{"compound": "magnesium palladium oxide (Mg₂PdO₄)", "space_group": "Cmmm", "method": "AM05", "formation energy per atom [eV/atom]": -1.7}
{"compound": "hafnium tin antimonide (Hf₂SnSb₃)", "space_group": "P4̄m2", "system": "ε_biax = +0.75% in the (100) plane", "method": "HSE06 hybrid DFT", "remark": "without LO-TO splitting", "highest-frequency Γ mode without LO–TO splitting [cm-1]": 197}